compound & space group & system & theory & remark & result \\
\hline
KAg$_3$ZnS$_3$ & P$\bar{6}$c2 & - & r2SCAN+rVV10 & - & mean atomic volume 22.6 Å³/atom \\
sodium hexafluorocobaltate(III) & P2$_1$/c & - & r2SCAN+U & - & density ρ 3.31 g cm⁻³; formation energy ΔE$_{cp}$ relative to the most competing phases -31 meV atom⁻¹ \\
CdI2-type vanadium(II) chloride & - & - & r2SCAN+U+rVV10 & - & mean atomic volume 21.5 Å³/atom \\
Cs$_2$RbCaF$_5$ & Pmm2 & compare: mixture & PBEsol & - & PBEsol equilibrium volume 21.91 Å³/atom; PBEsol formation energy -3.101 eV atom⁻¹ \\
titanium oxyfluoride & P3$_1$21 & - & PBE & - & magnetization M 0.00 μB per atom \\
potassium germanyl phosphate & Pna2$_1$ & - & r2SCAN & - & density ρ 3.69 g cm⁻³; formation energy ΔE$_{cp}$ relative to the most competing phases -24 meV atom⁻¹; cohesive energy (E$_{coh}$) 5.03 eV atom⁻¹ \\
RbLi2As & Pmmn & - & r2SCAN+rVV10 & - & magnetization M 0.00 μB per atom \\
NdMnSb$_2$ & P4/nmm & - & r2SCAN & 4f moments left out; the magnetic order is undecided & magnetization M 0.00 μB per atom \\
cubic vanadium nitride & - & - & r2SCAN & - & highest magnetic moment on any atom 1.05 μ_B; spontaneous magnetization 0.00 T; absolute DOS spin polarization at E$_F$ 0.0 %; min(E$_{non}$-FM) − E$_{FM}$ -141.1 meV per magnetic atom \\
YTl & Cmcm & - & r2SCAN & - & magnetization M 0.00 μB per atom \\
tetragonal spinel Cu$_2$GeO$_4$ & - & - & r2SCAN+rVV10 & - & mean atomic volume 10.6 Å³/atom \\
Zr2Mo3Fe & P63/mmc & - & r2SCAN & - & highest magnetic moment on any atom 2.74 μ_B; spontaneous magnetization 0.00 T; absolute DOS spin polarization at E$_F$ 0.0 %; min(E$_{non}$-FM) − E$_{FM}$ -92.9 meV per magnetic atom \\
stannane & Fd$\bar{3}$m & - & rev-vdW-DF2 & - & magnetization M 0.00 μB per atom \\
FeO2 & P-31m & - & r2SCAN & - & density ρ 5.30 g cm⁻³; formation energy ΔE$_{cp}$ relative to the most competing phases 40 meV atom⁻¹; cohesive energy (E$_{coh}$) 4.82 eV atom⁻¹; electronic density of states at the Fermi level N(E$_F$) 0.41 per eV per atom \\
CaLa$_2$ZrO$_6$ & R3 & - & r2SCAN & - & magnetization M 0.00 μB per atom \\
Ta$_4$CoSi & P4/mcc & - & r2SCAN & - & shear modulus μ 135.4 GPa; Young's modulus E 339 GPa \\